DFT results

Fe₂Se₄V in Cm by r2SCAN -> formation enthalpy -0.6 eV per atom
C₁₀H₈Cl₂MnN₂ in Pban by r²SCAN+rVV10 -> formation enthalpy -0.2 eV per atom
Ba₃Br₈Rb₂ in C2/m by r²SCAN+rVV10 -> formation enthalpy -2.3 eV per atom
Ge₂Pt₇Sn in I4/mmm by r2SCAN -> formation enthalpy -0.4 eV per atom